Computed values

Q: What does hybrid DFT (HSE06) give for Ag₂GaSnSe₄ in I-4?
A: The DOS near E_F (about ±0.4 eV) is 0.298 states/eV per atom.

Task: estimate the rVV10 result for the neutral vanadium vacancy (Vac_{V}) (site 2 of 3) in WV₃SeTe₇ in R3m (36 atoms/cell) (remark: doubtful: the cells may differ in a second way, such as a distortion that only some of them made, so their differences needn't come from the stated change).
Answer: DOS near E_F (about ±0.4 eV) 0.482 states/eV per atom, spin polarization near the Fermi level 6.85 % and cell spin magnetic moment 6.511 μ_B

Task: estimate the vdW-DF-cx result for a neutral Ru-on-Al antisite in RuRhAlSi in F-43m (32-atom cell).
Answer: DOS near E_F (about ±0.4 eV) 0.484 states/eV per atom

Task: estimate the DFT (r2SCAN) result for gallium incorporated on the silicon sublattice (Ga_{Si}) (4-fold site) in Sr₂Pd₄CuSi₃ in P-4m2 (1 out of 12).
Answer: DOS near E_F (about ±0.4 eV) 0.479 states/eV per atom

Task: estimate the DFT (r2SCAN) result for a neutral Mg vacancy (next to 2 Ga and 10 Mg) in Mg14GaSn in P-6m2 (32-atom cell).
Answer: DOS near E_F (about ±0.4 eV) 0.391 states/eV per atom

Q: What does hybrid DFT (HSE06) give for gallium incorporated on the nickel sublattice (Ga_{Ni}) (next to 4 Fe and 8 Ni) in Fe₄Pt₄Ni₅ in P-1 (1 out of 10)?
A: The DOS near E_F (about ±0.4 eV) is 0.336 states/eV per atom, the spin polarization near the Fermi level is -32.60 %, the cell spin magnetic moment is 35.74 μ_B and the max. atomic spin moment m_s is 3.517 μ_B.

Q: What does DFT-PBEsol give for the neutral titanium vacancy (V_{Ti}) (site 1 of 3) in ScTi₅Co₆ in Immm (24 atoms/cell)?
A: The DOS near E_F (about ±0.4 eV) is 0.859 states/eV per atom, the cell spin magnetic moment is 0.000 μ_B and the max. atomic spin moment m_s is 0.000 μ_B.

Q: What does hybrid DFT (HSE06) give for zinc incorporated on the nickel sublattice (Zn_{Ni}) in TiNiAl₂ in P3m1 (1 out of 9)?
A: The DOS near E_F (about ±0.4 eV) is 0.494 states/eV per atom.

Q: What does hybrid DFT (HSE06) give for lithium incorporated on the magnesium sublattice (Li_{Mg}) in MgHf₂In₃ in Cmmm (1 out of 6)?
A: The DOS near E_F (about ±0.4 eV) is 0.293 states/eV per atom.

Task: estimate the HISS result for Pt₄S₄Se₃Te in Pm.
Answer: DOS near E_F (about ±0.4 eV) 0.048 states/eV per atom

Task: estimate the SG4 result for a neutral Pt-on-W antisite in WPt5 in R32 (24-atom cell).
Answer: DOS near E_F (about ±0.4 eV) 0.974 states/eV per atom

Task: estimate the HSEsol result for Sc₅MoN₆ in C2/m.
Answer: DOS near E_F (about ±0.4 eV) 0.308 states/eV per atom

Task: estimate the SOGGA result for tantalum incorporated on the titanium sublattice (Ta_{Ti}) in A15 Ti₃Au (1 out of 24).
Answer: DOS near E_F (about ±0.4 eV) 1.071 states/eV per atom

Q: What does hybrid DFT (HSE06) give for a neutral germanium-on-tellurium antisite defect (Ge_{Te}) (site 1 of 2) in Y₈GaGe₃Te₄ in R-3m (32 atoms/cell)?
A: The DOS near E_F (about ±0.4 eV) is 0.338 states/eV per atom.

Q: What does DFT-PBEsol give for Y substituting for Mo in MoIr3 in P63/mmc (1 in 6)?
A: The DOS near E_F (about ±0.4 eV) is 0.546 states/eV per atom.

Q: What does DFT-PBEsol give for a neutral La vacancy (next to 3 As, 1 Sb and 2 Te) in La4SbAs2Te in P2/m (32-atom cell)?
A: The DOS near E_F (about ±0.4 eV) is 0.203 states/eV per atom.

Q: What does rMS-RPBEl give for Ti₆V₂FePt₃N₃ in C2/m (remark: doubtful: the average over energy may be far from the value at the Fermi level itself, and can even change the other way)?
A: The DOS near E_F (about ±0.4 eV) is 0.625 states/eV per atom.

Task: estimate the DFT-PBEsol result for substitutional selenium (Se_{Te}) in tellurium in Pm-3m (1 out of 64).
Answer: DOS near E_F (about ±0.4 eV) 0.578 states/eV per atom

Q: What does r²SCAN+SOC give for substitutional lithium (Li_{Ag}) in hcp metallic silver in P6₃/mmc (1 out of 36)?
A: The DOS near E_F (about ±0.4 eV) is 0.267 states/eV per atom.

Q: What does hybrid DFT (HSE06) give for a neutral Ba vacancy (12-fold site) in Ba2CaAu in R3m (28-atom cell)?
A: The DOS near E_F (about ±0.4 eV) is 0.931 states/eV per atom.

Q: What does PBEsol+SOC give for PuCoAl in P-62m?
A: The DOS near E_F (about ±0.4 eV) is 1.906 states/eV per atom, the max. atomic spin moment m_s is 4.291 μ_B and the maximum absolute site-resolved orbital moment m_orb is 2.431 μ_B.

Task: estimate the rVV10 result for Mg₂Rh in P-62m.
Answer: DOS near E_F (about ±0.4 eV) 0.350 states/eV per atom

Task: estimate the hybrid DFT (HSE06) result for silicon incorporated on the copper sublattice (Si_{Cu}) in tetra-auricupride (AuCu) (1 out of 16).
Answer: DOS near E_F (about ±0.4 eV) 0.241 states/eV per atom

Q: What does DFT-PBEsol give for a neutral Fe-on-P antisite in YFe2GeP in I4mm (25-atom cell)?
A: The DOS near E_F (about ±0.4 eV) is 0.789 states/eV per atom, the spin polarization near the Fermi level is -1.63 %, the cell spin magnetic moment is 3.696 μ_B and the max. atomic spin moment m_s is 1.652 μ_B.

Task: estimate the r²SCAN+rVV10 result for silver incorporated on the tungsten sublattice (Ag_{W}) in D019 WIr₃ in P6₃/mmc (1 out of 6).
Answer: DOS near E_F (about ±0.4 eV) 0.522 states/eV per atom

Task: estimate the DFT (r2SCAN) result for NiRu3Co4Si3Ge in Pm.
Answer: DOS near E_F (about ±0.4 eV) 0.744 states/eV per atom

Task: estimate the DFT-PBEsol result for Au substituting for Cu (next to 8 Al and 4 Pt) in Pt3Cu2Al3 in P4mm (1 in 8).
Answer: DOS near E_F (about ±0.4 eV) 0.374 states/eV per atom

Task: estimate the hybrid DFT (HSE06) result for Ba₂SrFeSn₂O₉ in P3m1.
Answer: DOS near E_F (about ±0.4 eV) 0.077 states/eV per atom, spin polarization near the Fermi level 99.34 % and max. atomic spin moment m_s 3.763 μ_B

Q: What does HISS give for a neutral gallium-on-platinum antisite defect (Ga_{Pt}) in ScPt₂Zn₂Ga₂ in R-3m (28 atoms/cell)?
A: The DOS near E_F (about ±0.4 eV) is 0.299 states/eV per atom.

Task: estimate the hybrid DFT (HSE06) result for a neutral Y vacancy in YZrSe3 in P-1 (30-atom cell).
Answer: DOS near E_F (about ±0.4 eV) 0.249 states/eV per atom

Task: estimate the DFT-PBEsol result for Pd₂P in Cmc2₁.
Answer: DOS near E_F (about ±0.4 eV) 0.336 states/eV per atom

Q: What does DFT (LDA) give for Zr substituting for Hf (3-fold site) in Hf4SeS in P-6m2 (1 in 16)?
A: The DOS near E_F (about ±0.4 eV) is 0.491 states/eV per atom.